First-principles data

DFT-PBEsol predicts that hexagonal La2O3 (+1.2% shear strain between [0001] and [1-100]) (remark: doubtful) has a direction-averaged hole mass mh (harmonic mean) of 1.534 m0.
HSEsol predicts that rhombohedral Be2Cd3Se2Te3 (R3m, rhombohedral) has a calculated band-gap energy of 1.31 eV.
DFT-PBEsol predicts that Ba2SrRuO6 (I4/m) has an enthalpy of formation of -2.24 eV atom⁻¹.
DFT-HSE06 predicts that triclinic HfZrMo2O10 (P-1, triclinic) has an enthalpy of formation of -2.58 eV atom⁻¹.
DFT-PBEsol predicts that orthorhombic Sr2Ca2SiGe (Imma, orthorhombic) (+1.5% biaxial strain in the (001) plane) has an average electron effective mass of 0.31 m0.
DFT-r2SCAN gives rhombohedral Ga3In4As4Sb3 (R3m, rhombohedral) (at 8 GPa) an a-axis length of 4.171 Å, a lattice parameter c of 71.52 Å, a volumetric mass density of 6.165 g/cm³, a mean nearest-neighbour distance of 2.478 Å, a minimum first-shell coordination distance d_min of Sb of 2.555 Å and a maximum first-shell bond length around antimony of 2.725 Å.
r²SCAN0 gives orthorhombic LiCN (Pnma, orthorhombic) a calculated band-gap energy of 8.45 eV.
DFT-r2SCAN gives tetragonal Cr4Ga (I4/m, tetragonal) an incompressibility of 240 GPa.